Simulation summary

According to LAK on r2SCAN geometries, an O atom (bonded to 3 In and 1 Ga at 1.93 to 2.43 Å) in InGaZnO₄ in a low-density amorphous state at 5.53 g/cm³ (defect-free, quenched sample 4) (remark: such values missed their lab check; a learned potential made the glass) has a NQCC C_Q for ¹⁷O of 2.57 MHz.